DFT results

* wurtzite CdSe, +1.5% biaxial strain in the (0001) plane: PBE (remark: without LO-TO splitting) highest zone-center phonon frequency 171 cm⁻¹
* Al₂NP in P3m1, No. 156: PBE (remark: without LO-TO splitting) highest zone-center phonon frequency 629 cm⁻¹